Formula & Space group & System & Theory & Remark & Electron affinity [eV] \\
\hline
C5H10CuO6 & P2_1 & (10-1) slab, outermost layer H (out of H3O4), subsurface H2O4 (out of H3O4) and H, from the bulk band edges & HSE06 hybrid DFT & - & 2.91 \\
cuprous phosphate (Cu3PO4) & P-3m1 & (10-12) slab, outermost layer 2 O (out of Cu2O2), subsurface Cu, P, a half layer of O, 2 Cu (out of Cu2O2) and O, from the bulk band edges & HSE06 hybrid DFT & - & 4.48 \\
calcium niobium fluoride (CaNbF7) & P2_1/m & (010) slab, outermost layer F, subsurface F and CaNbF3, from the bulk band edges & HSE06 hybrid DFT & - & 4.51 \\
strontium aluminum niobium oxide (SrAlNbO5) & C2/c & (110) slab, outermost layer Sr, subsurface O, from the bulk band edges & HSE06 hybrid DFT & - & 0.31 \\
β-dialuminium titanium pentaoxide & Cmcm & (100) slab, outermost layer Al2TiO5, subsurface Al2TiO5, from the bulk band edges & r2SCAN meta-GGA & - & 3.28 \\
MgSn2F6 & P21/c & (011) surface, ending in Sn over F, from the bulk band edges & HSE06 hybrid DFT & - & 2.29 \\
CuRuF6 & P-1 & (010) surface, ending in F over 2 F, from the bulk band edges & HSE06 hybrid DFT & - & 6.27 \\
barium praseodymium manganese sulfide (BaPr2MnS5) & I4/mcm & (101) slab, outermost layer S, subsurface BaMn, from the bulk band edges & HSE06 hybrid DFT & 4f levels left out & 2.84 \\